Calculated properties

N diffusion along the Σ7 (0001) twist grain boundary in hcp Ru by RPBE (remark: the same calculation in r2SCAN missed its lab check) -> segregation energy from its most stable site in bulk Ru (negative if bound) -1.37 eV